At the r²SCAN level, Mg2FeH6 [Fm-3m, no. 225] shows a net moment of 0.00 μB per atom.

At the r2SCAN+U level, CuGeO3 [P21/c, no. 14] shows a net moment of 0.00 μB per atom.

At the r2SCAN+rVV10 level, Be(NO3)F [P212121] shows a net moment of 0.00 μB per atom.

At the r2SCAN+rVV10 level, V2Se3 [R-3c, no. 167] (remark: the magnetic order is undecided) shows a net moment of 0.80 μB per atom.

According to r2SCAN+U, Y2Ni2O5 [P21/m, no. 11] has a net moment of 0.00 μB per atom.

At the r2SCAN+rVV10 level, GeIr2O7 [C2221] shows a net moment of 0.00 μB per atom.

According to r2SCAN+U, Ni2SiO4 [Imma, no. 74] (remark: the magnetic order is undecided) has a net moment of 0.00 μB per atom.

According to r²SCAN, ScIr3B [Pm-3m, no. 221] has a net moment of 0.00 μB per atom.

At the HSE level, TlRuO3 [R-3, no. 148] shows a net moment of 0.00 μB per atom.

At the r2SCAN+U level, Cu3Co4O7 [P-3m1, no. 164] shows a net moment of 0.00 μB per atom.

At the r2SCAN+U level, BaCu2O3 [I41/amd, no. 141] shows a net moment of 0.00 μB per atom.

At the r²SCAN level, MgCdSi [P21/m] shows a net moment of 0.00 μB per atom.

According to r²SCAN, Mn5Pt2S12 [I41/amd, no. 141] (remark: the magnetic order is undecided) has a net moment of 0.23 μB per atom.

According to r²SCAN, Mg2Sc2O5 [P-3] has a net moment of 0.00 μB per atom.

According to r2SCAN+rVV10, La2VTe5 [P21/m, no. 11] has a net moment of 0.00 μB per atom.

According to r2SCAN+rVV10, RuIrSe4 [P2/m, no. 10] has a net moment of 0.00 μB per atom.